Simulation summary

- Pb3SnS2Te2 [#8]: TM (remark: doubtful) harmonic mean of the directional hole effective masses 0.229 mₑ
- Mg2Zn2SSe3 [#42], 1 + 1 superlattice: DFT-PBEsol harmonic mean of the directional hole effective masses 0.378 mₑ
- ScInN2 [#113], 2 + 2 superlattice: GAM (remark: doubtful) harmonic mean of the directional hole effective masses 1.752 mₑ
- Al2SbAs [P-421m], 2 + 2 superlattice: PBEsol+D3(BJ) harmonic mean of the directional hole effective masses 0.401 mₑ, median energy of optical excitations 3.855 eV
- PbCdSTe [#160]: DFT (LDA) harmonic mean of the directional hole effective masses 0.434 mₑ
- SnO [Pmn21]: DFT (LDA) harmonic mean of the directional hole effective masses 0.762 mₑ
- NaCuZrS3 [#63]: DFT-PBEsol (remark: doubtful) harmonic mean of the directional hole effective masses 0.498 mₑ
- Ca2GeSiN4 [#82]: BLYP (remark: doubtful) harmonic mean of the directional hole effective masses 1.375 mₑ